DFT results

At the PBEsol ΔSCF on r²SCAN geometries level, the complex formed by tin replacing indium and an indium vacancy in InGaZnO4 (IGZO) in P2/m (Ga and Zn ordered in rows, charge -2, on the In site with 6 O at 2.15 to 2.21 Å and the In site with 6 O at 2.17 to 2.23 Å, atom: O with 1 Zn at 1.92 Å, 1 Sn at 1.99 Å and 1 In at 2.11 Å, 2.0 Å from the defect) (remark: such values missed their lab check) shows an O 1s core-level shift relative to the same site in the perfect crystal of -0.92 eV and an O 1s core-level shift with respect to the site-averaged pristine bulk value of -1.15 eV.
At the r²SCAN ΔSCF level, an O atom (neighbours Zn at 1.96 Å (which has 4 O), In at 2.16 Å (5 O), In at 2.31 Å (5 O), In at 2.38 Å (6 O); 2.37 Å from the defect) at an O vacancy (charge +2; the missing O was bonded to 4 In; nearest metals In at 2.0 Å, In at 2.1 Å, In at 2.3 Å, In at 2.6 Å and In at 3.4 Å) in amorphous In-Zn-O with In:Zn = 2:1 (remark: not checked against measurements; a learned potential made the glass; without the cell's charged background, about 0.2 eV higher per unit of positive charge) shows an E_B(O 1s) − ⟨E_B(O 1s, defect-free film)⟩ of 0.04 eV.
According to PBEsol ΔSCF on r²SCAN+rVV10 geometries, an O atom (in C5H7O2; bonded to C, and to Ru of the surface; O-C 1.31 Å, O-surface Ru 2.03 Å) of the adsorbed product of the step Cu(acac)2 → Cu(acac)* + acac* on bare Ru(0001) (coverage 0.99 per nm²) (remark: not checked against measurements; the product may have lower forms) has a ΔE_B(O 1s) relative to O bound to 2 H in H2O(g), with the adsorbate-free work function φ added to the Fermi-referenced E_B of -4.04 eV.
According to LAK ΔSCF on r²SCAN geometries, an O atom (of a hydroxyl; neighbours Zn at 2.04 Å (which has 4 O), In at 2.19 Å (6 O), In at 2.33 Å (5 O); H at 0.986 Å; 0.99 Å from the defect) at interstitial H (charge -1; as a hydroxyl; nearest metals Zn at 2.5 Å, In at 2.7 Å, Ga at 2.8 Å, In at 2.8 Å and In at 3.0 Å) in In-Ga-Zn oxide (amorphous, 1:3:2 metal atomic ratio) (remark: a learned potential made the glass; metals trap two of the electrons, and in HSE06 such forms are almost never as stable as charge +1; includes a lasting rearrangement of the glass; without the cell's charged background, about 0.2 eV higher per unit of positive charge) has an E_B(O 1s) − ⟨E_B(O 1s, defect-free film)⟩ of 1.33 eV.